DFT results

Q: What does r²SCAN give for a disordered solid solution of (Lu0.25Ho0.75)2Ge2O7 [P41212]?
A: The formation energy is -2.9 eV per atom.

Task: estimate the r²SCAN result for a disordered solid solution of Cu3As0.625Sb0.375Se4 [I-42m].
Answer: formation energy -0.2 eV per atom

Q: What does r2SCAN+rVV10 give for a disordered solid solution of W0.872Te0.128S2 [R3m] (remark: The semilocal gap was 0.10 eV narrower at other k-points than at the end members' valleys, so the gap is too wide by about that)?
A: The formation energy is -0.7 eV per atom.

Task: estimate the r²SCAN result for CuGeO3 [P21/c].
Answer: formation energy -1.3 eV per atom

Task: estimate the r2SCAN+rVV10 result for a disordered solid solution of Pt0.857Po0.143S2 [P-3m1].
Answer: formation energy -0.4 eV per atom

Task: estimate the r2SCAN+rVV10 result for a disordered solid solution of (Bi0.9585Cr0.0415)2S3 [P1] (remark: The cell didn't keep the structure that is given, since its atoms moved up to 1.2 Å from their sites, so its values are those of a distorted form).
Answer: formation energy -0.5 eV per atom

Q: What does r²SCAN give for CuTa2(P2O7)3 [P21/c]?
A: The formation energy is -2.4 eV per atom.

Q: What does r²SCAN give for a disordered solid solution of (Ga0.979Lu0.021)2O3 [C2/m]?
A: The formation energy is -2.1 eV per atom.

Q: What does r2SCAN+rVV10 give for a random alloy of Mg0.75Ag0.25Te [P63mc]?
A: The formation energy is -0.7 eV per atom.

Q: What does r²SCAN give for LaMo2SbO9 [C2/c]?
A: The formation energy is -2.4 eV per atom.

Task: estimate the r2SCAN+U result for Fe2BP3O12 [P63/m].
Answer: formation energy -2.3 eV per atom

Q: What does r²SCAN give for a disordered solid solution of (Gd0.75Bi0.25)2Sn2O7 [Fd-3m] (remark: The cell didn't keep the structure that is given, since the atoms of one kind of site moved 0.09 Å together, so its values are those of a distorted form)?
A: The formation energy is -2.5 eV per atom.

Q: What does r2SCAN+rVV10 give for a disordered solid solution of Pt0.743Po0.257S2 [P-3m1]?
A: The formation energy is -0.3 eV per atom.

Task: estimate the r²SCAN result for Bi6ZnO7(PO4)2 [C2].
Answer: formation energy -1.7 eV per atom

Task: estimate the r²SCAN result for a random alloy of Sc0.25Bi0.75VO4 [I41/amd].
Answer: formation energy -2.4 eV per atom

Q: What does r2SCAN+rVV10 give for a disordered solid solution of CdTeSe (11.4% Se) [F-43m]?
A: The formation energy is -0.5 eV per atom.

Q: What does r²SCAN give for PrOsPO [P4/nmm]?
A: The formation energy is -2.0 eV per atom.

Task: estimate the r²SCAN result for CuGe2As3 [Imm2].
Answer: formation energy -0.1 eV per atom

Q: What does r²SCAN give for a random alloy of Ti0.25Zn0.75NiSb [F-43m]?
A: The formation energy is -0.4 eV per atom.

Q: What does r²SCAN give for n = 3 Ruddlesden-Popper Ca4Ti3O10?
A: The formation energy is -3.4 eV per atom.
Measurements on it find a formation enthalpy of -5664.7 kJ/mol (298 K).

Task: estimate the r2SCAN+U result for a disordered solid solution of Sr0.167Ba1.833Ti6O13 [C2/m].
Answer: formation energy -3.3 eV per atom

Task: estimate the r2SCAN+rVV10 result for a disordered solid solution of Ti(Te0.238Se0.762)2 [P-3m1].
Answer: formation energy -1.2 eV per atom

Task: estimate the r2SCAN+rVV10 result for C12H10N2O4SZn [C2/c].
Answer: formation energy -0.3 eV per atom

Q: What does r2SCAN+rVV10 give for a random alloy of AgIn0.75Ga0.25Se2 [I-42d]?
A: The formation energy is -0.5 eV per atom.